Simulation summary

formula, system, functional, remark, (+2/0) charge transition level above the a-HfO2 VBM [eV]
an O vacancy with 2 Al in place of 2 Hf beside it near the interface of amorphous HfO2 on amorphous SiO2, 1.2 Å into the amorphous HfO2 from interface 1, HSE06 hybrid DFT, one site in one model; the glass itself may hold the carrier; a nearby site is lower; a lower state of another sort isn't counted; includes a wider rearrangement of the stack; involves a charge at which the stack's own anions bond to each other; this method missed its lab check, 0.37